With PBEsol, we obtain for the band of the Hf-O stretch of OH bonded to Hf (mixed with the bend of OH bonded to Hf; the higher in wavenumber of 2 such; one mode per cell) at the reacting site before the step Hf-O-H* + HfCl4 → Hf-O-HfCl3* + HCl (earlier: HfCl4 binds at O-H and loses Cl as HCl, then H2O replaces the grafted group's Cl with OH, releasing HCl (three times)) on low-cristobalite SiO2(101) (single-silanol coverage: 4.9 nm⁻²) (simulation cell of 1.6 nm²) (remark: not checked against measurements; less sure, as it couples to atoms that were held; rough, from few k-points) an I_IR per cell (in-plane, x + y) of 120 km/mol.
With PBEsol, we obtain for the band of the Hf-Cl stretch of Cl bonded to Hf (mixed with the Hf-N stretch of NH2 bonded to Hf and Si; one mode per cell) at the reacting site after the step N-H* + HfCl4 → N-HfCl3* + HCl on Si3N4 (amorphous, surface NH2: 4.3 nm⁻², surface NH: 4.3 nm⁻²) (simulation cell of 1.2 nm²) (remark: not checked against measurements; one small patch, and a learned potential made the glass; the product may have lower forms; less sure, as it couples to atoms that were held; rough, from few k-points) an I_IR per cell (in-plane, x + y) of 4.9 km/mol.
With PBEsol, we obtain for the band of the rock of SiH2 bonded to two Ge (one mode per cell) at the reacting site before the step SiH2* → SiH* + H* (bridging neighbouring atoms of two dimers in one row (Ge and Ge)) on otherwise clean Si(001) (2 × 1), top layer Ge (simulation cell of 2.4 nm²) (remark: not checked against measurements) an infrared band strength per cell for out-of-plane polarisation of 0.7 km/mol.
With PBEsol, we obtain for the band of the bend of OH bonded to In and Zn (the higher in wavenumber of 2 such; one mode per cell) at the reacting site after the step O-H* + O-SiH2(NEt2)* → (O)2SiH2* + HNEt2 (earlier: SiH2(NEt2)2 binds at O-H and loses NEt2 as HNEt2) on InGaZnO4 (amorphous, surface OH: 6.9 nm⁻²) (simulation cell of 1.2 nm²) (remark: not checked against measurements; one small patch, and a learned potential made the glass; the product may have lower forms; rough, from few k-points) an I_IR per cell (in-plane, x + y) of 98 km/mol.
Calculations on the band of the skeletal bend at C bonded to two C and four Ru (mixed with the antisymmetric Ru-C stretch of C bonded to two C and four Ru; antisymmetric Ru-C stretch of CH bonded to two C and two Ru; one mode per cell) at the reacting site after the step RuCp2 → C10H9Ru* + H* (RuCp2 dissociates at a C-H bond of a ring) on Ru(0001) with no preadsorbed species (simulation cell of 1.0 nm²) with rev-vdW-DF2 (remark: not checked against measurements; the product may have lower forms) yield an infrared band strength per cell for out-of-plane polarisation of 3.0 km/mol.
Calculations on the band of the O-H stretch of hydrogen-bonded OH bonded to three Al (the highest in wavenumber of 3 such; one mode per cell) at the reacting site after the step O-H* + SiMe3(NMe2) → O-SiMe3* + HNMe2 on hydroxylated α-Al2O3(1-102), with 4.1 terminal OH and 4.1 bridging OH per nm² (1.2 nm² cell) with r2SCAN+rVV10 (remark: not checked against measurements; the product may have lower forms) yield an infrared band strength per cell for out-of-plane polarisation of 230 km/mol.